Formula, Case, Theory, Remark, Result
a bilayer of PtSSe (S-Pt-Se from the bottom) on SnS2 in AbC AbC stacking, "sites lettered from the bottom, anions in capitals, strained to a common lattice", rev-vdW-DF2 with spin-orbit coupling, not checked against measurements, valence band edge vs. the vacuum level above the top surface (at 0.31 of the way along Γ→K) -5.426 eV; layer-projected weight of the valence band maximum (VBM) on layer 1 from the bottom 15 %; layer-projected weight of the valence band maximum (VBM) on layer 2 from the bottom 85 %; conduction band edge at M with respect to the vacuum level above the slab -4.824 eV; contribution of layer 1 from the bottom to the conduction band minimum 91 %; contribution of layer 2 from the bottom to the conduction band minimum 9 %
AbbA BcA-stacked HfSSe/GaSe heterobilayer with HfSSe on top (Se-Hf-S from the bottom), "site letters run upward, cations lowercase and anions uppercase, layers constrained to equal in-plane lattice constants", rev-vdW-DF2, not checked against measurements, valence-band maximum (VBM) vs. vacuum above the slab -5.920 eV; CB edge position vs. top vacuum level -5.143 eV
single-layer CuYP2Se6 with the CuInP2S6 structure, "relaxed from a polar start, dipole up", r²SCAN, not checked against measurements; another form is lower than the polar one, valence-band maximum (VBM) vs. vacuum above the slab -5.797 eV; CB edge position vs. top vacuum level -4.031 eV
"SnSSe (Se/Sn/S, bottom to top) atop monolayer ZrS2, AbC BaC stacking", "site letters run upward, cations lowercase and anions uppercase, layers constrained to equal in-plane lattice constants", rev-vdW-DF2 with spin-orbit coupling, not checked against measurements, vacuum-aligned VBM at Γ (upper-side vacuum) -6.213 eV; layer-projected weight of the valence band maximum (VBM) on layer 1 from the bottom 0.00 %; layer-projected weight of the valence band maximum (VBM) on layer 2 from the bottom 100 %; conduction band edge at M with respect to the vacuum level above the slab -5.794 eV; contribution of layer 1 from the bottom to the conduction band minimum 82 %; contribution of layer 2 from the bottom to the conduction band minimum 18 %
bilayer of α-In2Se3-type Al2Te3 (fourfold side down) in AbBcA BcCaB stacking, "sites labeled bottom to top, uppercase for anions and lowercase for cations", LDA, "not checked against measurements; rough, as the gap is nearly or fully closed", valence-band maximum (VBM) vs. vacuum above the slab -5.695 eV; CB edge position vs. top vacuum level -5.683 eV
bilayer of GaSe-type Ga2SeTe (Te-Ga-Ga-Se from the bottom) on ZrSe2 in AbC AccA stacking, "site letters run upward, cations lowercase and anions uppercase, layers constrained to equal in-plane lattice constants", rev-vdW-DF2, "not checked against measurements; rough, as the gap is nearly or fully closed", valence-band maximum (VBM) vs. vacuum above the slab -5.298 eV; CB edge position vs. top vacuum level -5.298 eV
"2L MoSSe (SMoSe–SeMoS, AbA BcB stacking)", "biaxial strain of -2%, stacking sequence read from the bottom up, capital letters denote anions", rev-vdW-DF2 with spin-orbit coupling, not checked against measurements, "E_VBM(K) − E_vac (top side) -6.085 eV; layer-projected weight of the valence band maximum (VBM) on layer 1 from the bottom 1 %; layer-projected weight of the valence band maximum (VBM) on layer 2 from the bottom 99 %; E_C − E_vac,top at 0.56 of the Γ→K path -4.835 eV; contribution of layer 1 from the bottom to the conduction band minimum 55 %; contribution of layer 2 from the bottom to the conduction band minimum 45 %"
"GaInSeTe2 in a single α-In2Se3-type layer with bottom-up stacking Te, Ga, Se, In, Te", "polar initial geometry, 4-coordinated metal lower and 6-coordinated metal upper, then relaxed", PBEsol, not checked against measurements, valence-band maximum (VBM) vs. vacuum above the slab -5.325 eV; CB edge position vs. top vacuum level -4.925 eV
bilayer of BiTeI (Te-Bi-I from the bottom) on BiTeI (I-Bi-Te from the bottom) in AcB CaB stacking, "sites labeled bottom to top, uppercase for anions and lowercase for cations", LDA, not checked against measurements, valence-band maximum (VBM) vs. vacuum above the slab -5.526 eV; CB edge position vs. top vacuum level -4.538 eV
bilayer of GaSe-type GaInS2 (S-Ga-In-S from the bottom) on SnS2 in AbC BccB stacking, "site letters run upward, cations lowercase and anions uppercase, layers constrained to equal in-plane lattice constants", rev-vdW-DF2 with spin-orbit coupling, not checked against measurements, valence band edge vs. the vacuum level above the top surface (at 0.28 of the way along Γ→K) -6.677 eV; layer-projected weight of the valence band maximum (VBM) on layer 1 from the bottom 11 %; layer-projected weight of the valence band maximum (VBM) on layer 2 from the bottom 89 %; conduction band edge at M with respect to the vacuum level above the slab -5.809 eV; contribution of layer 1 from the bottom to the conduction band minimum 97 %; contribution of layer 2 from the bottom to the conduction band minimum 3 %
3-layer stack of α-In2Se3-type Ga2Se3 (fourfold side down) in AbBcA BaAcB AbBcA stacking, "sites labeled bottom to top, uppercase for anions and lowercase for cations", r²SCAN+rVV10, "not checked against measurements; rough, as the gap is nearly or fully closed", valence band maximum at 0.32 of the way from Γ to M relative to the upper vacuum level -6.375 eV; layer-projected weight of the valence band maximum (VBM) on layer 1 from the bottom 0.00 %; layer-projected weight of the valence band maximum (VBM) on layer 2 from the bottom 0.00 %; layer-projected weight of the valence band maximum (VBM) on layer 3 from the bottom 100 %; conduction band edge at M with respect to the vacuum level above the slab -6.354 eV; contribution of layer 1 from the bottom to the conduction band minimum 95 %
5-layer stack of InSe in AbbA BccB CaaC BccB AbbA stacking, "sites labeled bottom to top, uppercase for anions and lowercase for cations", LDA, not checked against measurements, valence-band maximum (VBM) vs. vacuum above the slab -5.482 eV; CB edge position vs. top vacuum level -4.900 eV
bilayer of H-MoSTe (S-Mo-Te from the bottom) in AbA BaB stacking, "sites labeled bottom to top, uppercase for anions and lowercase for cations", rev-vdW-DF2 with spin-orbit coupling, "not checked against measurements; rough, as the gap is nearly or fully closed", "valence band edge vs. the vacuum level above the top surface (at 0.03 of the way along Γ→K) -3.535 eV; layer-projected weight of the valence band maximum (VBM) on layer 1 from the bottom 97 %; layer-projected weight of the valence band maximum (VBM) on layer 2 from the bottom 3 %; E_C − E_vac,top at 0.56 of the Γ→K path -3.531 eV; contribution of layer 1 from the bottom to the conduction band minimum 4 %; contribution of layer 2 from the bottom to the conduction band minimum 96 %"
parallel AbC AbC-stacked bilayer ZnI2 (CdI2-type), "sites labeled bottom to top, uppercase for anions and lowercase for cations", LDA, not checked against measurements, valence-band maximum (VBM) vs. vacuum above the slab -6.028 eV; CB edge position vs. top vacuum level -4.286 eV
"GaInS2Se in a single α-In2Se3-type layer with bottom-up stacking S, Ga, Se, In, S", "reversed form, fourfold metal above, in the cell of the polar form with fourfold metal below", r²SCAN, not checked against measurements, valence-band maximum (VBM) vs. vacuum above the slab -5.567 eV; CB edge position vs. top vacuum level -4.187 eV
"bilayer of BP on WSSe in AbA Ca stacking (sites lettered from the bottom, anions upper case, WSSe as Se-W-S from the bottom)", "site letters run upward, cations lowercase and anions uppercase, layers constrained to equal in-plane lattice constants", HSE06 on r²SCAN+rVV10 geometries, not checked against measurements, E_VBM(K) − E_vac (top side) -5.493 eV; layer-projected weight of the valence band maximum (VBM) on layer 1 from the bottom 6 %; layer-projected weight of the valence band maximum (VBM) on layer 2 from the bottom 94 %; CBM at K vs. vacuum (top surface) -4.099 eV; contribution of layer 1 from the bottom to the conduction band minimum 4 %; contribution of layer 2 from the bottom to the conduction band minimum 96 %